DFT results

Compound  Symmetry  Method  Magnetic moment [μB/atom]
Sc$_2$Ta$_2$Ni$_2$Pt$_3$  I4/mmm  r2SCAN  0.00
Ti$_8$Ga$_5$N$_4$  P-6m2  PBEsol  0.00